r2SCAN+SOC gives C$_6$H$_{22}$Cl$_7$N$_4$Rh in C2/c, monoclinic a spin splitting of the valence band of 0.00 meV, a valence-band spin-splitting coefficient α of 0.00 eV Å, a conduction-band spin splitting of 0.00 meV and a linear spin-splitting coefficient of the conduction band of 0.00 eV Å.